Simulation summary

| formula | space group | system | theory | remark | result |
|---|---|---|---|---|---|
| Y/V co-substituted Pca2₁ HfO2 (Y on 6.25% of cation sites, V on 6.25% of cation sites) | - | no applied stress, Hf28Y2V2O64 quasirandom supercell (one configuration), homogeneous reversal via polar-spacer layer interchange | DFT-PBEsol | not checked against measurements; another path to the same state is lower | energy barrier for polarization reversal 53.0 meV per formula unit |
| As_2O≡Ga• centre near the interface of Al2O3 on Ga-terminated GaAs(001) | - | 0.8 Å into the GaAs from interface 1, the upper cation-terminated (001) face of GaAs against Al2O3, total charge 0, reaction: among the atoms of Ga-H + HF, a step that breaks Ga-H, Al-O, Al-O, O-Al and F-H and forms Ga-O, O-Al, O-Al, Al-F, Al-F, Al-O, Al-O and H-H | r2SCAN+rVV10 | one path at one site in one model; a more direct path may be much lower; the products have a lower arrangement; not checked against measurements | back-reaction barrier, Eb,rev 1.39 eV |
| monoclinic hafnium oxide | - | defect pair of a S substitutional on O and H in an interstitial position (S_O–H_i), O site in a shell of 3 Hf, mean radius 2.08 Å, charge states +1 and 0 with net moments of 0 μB and 1 μB respectively | DFT-HSE06 | one charge is never the lowest (negative U); such energies were too low in their lab check | vertical excitation energy from the defect level to the CBM, initial charge state 0 1.32 eV |
| amorphous Zn2SiO4 | - | reaction Si-O + NH3 → Si-NH2 + H-O of one molecule with one Si-O bond, at one 1.63 Å bond picked for a low transition state, with the attacked Si bonded to 4 O, and the leaving O to 1 Si and 2 Zn at angles of 112° and 141° to the bond | r2SCAN+rVV10 | a learned potential made the glass; other bonds change too; the attacked bond doesn't fully break; includes a lasting rearrangement of the glass | ZPE correction to ΔE_rxn (relative to the separated gas molecule and glass) 0.13 eV |
| polar orthorhombic (Pca2_1) ZrO2, Sr on 3.12% of cation sites, compensating O vacancies on 1.56% of O sites, uncompensated O vacancies on 3.12% of O sites | - | unstressed, one Zr31SrO61 SQS, uniform polarization inversion, polar → tetragonal → reversed polar | r2SCAN+rVV10 | not checked against measurements | energy barrier for polarization reversal 39.9 meV per formula unit; relative energy of the reversed state (initial state = 0, dopants not redistributed) 33.5 meV per formula unit; spontaneous polarisation along c, taken as half the switched charge 45.6 μC cm⁻² |
| reaction Ni(iPr-dad)2* → Ni(CH3CH(CH3)NCHCHNC(CH3)CH3)(iPr-dad)* + H* on Ni/Si-terminated NiSi(111) precovered with 3.9 I per nm² | - | 1.54 nm² cell, iPr-dad: 1,4-diisopropyl-1,4-diazabutadiene | harmonic transition-state theory on r2SCAN+rVV10//rev-vdW-DF2 | the same calculation in rev-vdW-DF2 missed its lab check on clean surfaces' barriers; may be too fast, as any rise to the separated fragments isn't counted | log₁₀ of the forward rate constant kf (s⁻¹) at 200 °C 8.4; log₁₀ of the forward rate constant kf (s⁻¹) at 300 °C 8.9; log₁₀ of the forward rate constant kf (s⁻¹) at 400 °C 9.2 |
| RuAl (ruthenium aluminide) | Pm-3m, no. 221 | K substitutional on Al (KAl) | PBEsol on r2SCAN geometries | not checked against measurements | solution energy of K relative to bulk K and bulk Al 7.76 eV |
| AlN (aluminum nitride) | P63mc, no. 186 | brittle cleavage along a (10-10) sheet of S solutes occupying N lattice sites, wurtzite phase, S areal density 1.62 nm⁻², i.e. 1 per 4 in-plane primitive cells, no net charge, cleavage between atomic layers separated by 1.79 Å, mixed Al/N termination on each side | PBEsol on rescaled r2SCAN geometries | not checked against measurements; may depend on the slab's thickness | segregation energy per S atom from the bulk to the relaxed fracture surface (negative for an embrittler) -4.06 eV; relative change in relaxed work of separation with respect to the pure crystal -22.3 %; relaxed work of separation W_sep (both surfaces combined) 3.64 J m⁻² |
| reaction Al(iPr-amd)Cl2* → AlCl2* + iPr-amd* on Al/Cu-terminated η2-CuAl(001) (axes b < c < a) | - | iPr-amd: N,N'-diisopropylacetamidinate | harmonic transition-state theory on RPBE//rev-vdW-DF2 | the reactant is unbound in this method, so this means little | log₁₀ of the forward rate constant kf (s⁻¹) at 200 °C 9.3; log₁₀ of the forward rate constant kf (s⁻¹) at 300 °C 9.8; log₁₀ of the forward rate constant kf (s⁻¹) at 400 °C 10.2 |
| WN (tungsten mononitride) | Pm-3m, no. 221 | S in an interstitial position (S_i), lowest-energy site, S kicks out N and occupies its site, S coordinated by 4 W and 8 N, host N displaced off-lattice, S referenced to gas-phase S2 | DFT-r2SCAN | not checked against measurements; the lowest interstitial has a host atom off its site, which may take a high barrier to reach; in the undisturbed crystal it would dissolve less, bind to vacancies more strongly and perhaps move faster | solution energy without ZPE correction 2.21 eV; zero-point-corrected energy of solution ΔE_sol 2.26 eV |
| interstitial O near the interface of amorphous Al2O3 on amorphous SiO2 | - | 2.7 Å into the amorphous Al2O3 from interface 1, bonded to 1 Al + 1 Si at charge 0, bonded to 3 Al at charge -2, Fermi level at the VBM of amorphous Al2O3, against O2 molecules | DFT-r2SCAN | one site in one model; includes a wider rearrangement of the stack; not converged with the cell's size; not checked against measurements | formation energy for a defect charge of -2 1.84 eV |
| dicobalt hexacarbonyl tert-butylacetylene adsorbed on bare InP(110) | - | coverage 0.68 per nm², intact | HSE06-D3//r2SCAN+rVV10 | the same calculation in r2SCAN+rVV10 missed its lab check | adsorption energy (negative if bound) -1.02 eV |